Simulation summary

compound & symmetry & functional & volume [Å³ per atom] \\
\hline
Ba$_{3}$Mg$_{4}$Zn$_{4}$ & No. 217 & r²SCAN & 29 \\
Ba$_{4}$PS$_{2}$ & No. 63 & r2SCAN+rVV10 & 36 \\
Rb$_{6}$OBr$_{3}$ & No. 167 & r2SCAN+rVV10 & 39 \\
Y$_{2}$NiP & No. 11 & r²SCAN & 20 \\
Mg$_{2}$ScI$_{6}$ & No. 2 & r2SCAN+rVV10 & 35 \\